DFT results

| crystal | space group | system | functional | remark | result |
|---|---|---|---|---|---|
| BaAuP | P63/mmc | - | hybrid DFT (HSE06) | - | density of states within about 0.4 eV of the Fermi energy 0.078 states/eV per atom |
| (101)-oriented YV2Al4 surface | I4/mmm | thickness t = 4.1 Å | DFT (r2SCAN) | - | density of states within about 0.2 eV of the Fermi energy 1.119 states/eV per atom |
| Ir4Pt5 | I4/mmm | - | DFT (PBEsol) | without LO-TO splitting | highest-frequency Γ mode without LO–TO splitting 188 cm⁻¹ |
| Fe5NiB6 | Amm2 | V_Fe^{0} (site 2 of 3), 36-atom host supercell, chemical potentials taken from the elemental phases | DFT (r2SCAN) | doubtful: it includes the strain energy of another functional's geometry | E_f 1.51 eV |
| (100)-oriented CaTiN2 surface | Pmmn | thickness t = 7.2 Å | HISS | - | VBM depth below vacuum 4.40 eV |
| CoPt3 | Pm-3m | Na substituting for Co, 1 in 8 | hybrid DFT (HSE06) | - | density of states within about 0.4 eV of the Fermi energy 0.571 states/eV per atom; spin polarization ratio near the Fermi energy -2.86 %; total spin magnetic moment of the cell 22.77 Bohr magnetons; maximum atom-resolved spin moment 2.541 Bohr magnetons |
| ZrTi2GeO8 | Cmm2 | - | rigid-ion Morse (force field) | - | mean atomic volume 10.8 Å³ per atom |
| (010)-oriented VMo4 surface | C2/m | thickness t = 4.4 Å | r2SCAN+SOC | - | density of states within about 0.2 eV of the Fermi energy 1.130 states/eV per atom |